Q: What does r²SCAN+rVV10 give for AlN(0001) with 75% of the surface Al atoms terminated by OH and 25% by H2O, after adsorption of 2.0 HCl/nm² (1.00 nm² cell) (remark: a rebuilt layer, which a real surface needn't reach; from a provisional projection; the polar slab has an unscreened field; the starting surface has a lower form)?
A: The average ICOHP of the H-N bonds for added H coordinated to 1 N is -9.05 eV and the mean hydrogen–nitrogen bond order (ICOBI) for added hydrogen bound to 1 N is 0.81.